Computed values

crystal & space group & system & functional & remark & result \\
\hline
Be & P63/mmc & +1.5% biaxial strain in the (10-10) plane & r2SCAN & - & mean density of states in a window of roughly ±0.2 eV centred on EF 0.058 states/eV per atom; direction-averaged ωp 5.685 eV; directionally averaged resistivity–mean free path product 20.43 10⁻¹⁶ Ω m²; strain energy per atom 3.647 meV per atom; average in-plane stress (σxx + σyy)/2 (tensile > 0) 4.854 GPa \\
WTa2Pt & P4/mmm & - & LDA & - & mean density of states in a window of roughly ±0.2 eV centred on EF 0.782 states/eV per atom; mean Fermi velocity ⟨vF⟩ 4.069 10⁵ m/s \\
AlB2-type ZrB2 & P6/mmm, no. 191 & - & r²SCAN+SOC & - & mean density of states in a window of roughly ±0.2 eV centred on EF 0.100 states/eV per atom \\
monoclinic NbMo & P2_1/m, no. 11 & - & RPBE & - & mean density of states in a window of roughly ±0.2 eV centred on EF 0.627 states/eV per atom; mean Fermi velocity ⟨vF⟩ 6.477 10⁵ m/s \\
A15 Mo3Ir & - & - & r2SCAN & doubtful & mean density of states in a window of roughly ±0.2 eV centred on EF 1.020 states/eV per atom \\
cubic Be2Ge & Fm-3m, no. 225 & - & PBE & - & mean density of states in a window of roughly ±0.2 eV centred on EF 0.100 states/eV per atom \\
tetragonal MoGeSi & I4mm, no. 107 & - & r2SCAN & - & mean density of states in a window of roughly ±0.2 eV centred on EF 0.083 states/eV per atom \\
TiHfSiGe & Cmm2 & - & PBEsol & - & mean density of states in a window of roughly ±0.2 eV centred on EF 0.513 states/eV per atom; mean Fermi velocity ⟨vF⟩ 3.695 10⁵ m/s; direction-averaged ωp 4.379 eV; directionally averaged resistivity–mean free path product 13.63 10⁻¹⁶ Ω m² \\
Re3Os & Pm-3n & - & r2SCAN & - & mean density of states in a window of roughly ±0.2 eV centred on EF 0.777 states/eV per atom \\
tetragonal NbMo2 & I4/mmm, no. 139 & - & r2SCAN & - & mean density of states in a window of roughly ±0.2 eV centred on EF 0.463 states/eV per atom; mean Fermi velocity ⟨vF⟩ 7.891 10⁵ m/s \\
trigonal BaGe2 & P-3m1, no. 164 & - & r²SCAN+D3(BJ) & - & mean density of states in a window of roughly ±0.2 eV centred on EF 0.099 states/eV per atom \\
O1-LiTiS2 & - & (11-20) plane strained biaxially by -0.8% & PBE & - & mean density of states in a window of roughly ±0.2 eV centred on EF 0.530 states/eV per atom; mean Fermi velocity ⟨vF⟩ 3.584 10⁵ m/s; direction-averaged ωp 3.708 eV; directionally averaged resistivity–mean free path product 14.74 10⁻¹⁶ Ω m²; strain energy per atom 0.923 meV per atom; average in-plane stress (σxx + σyy)/2 (tensile > 0) -1.206 GPa \\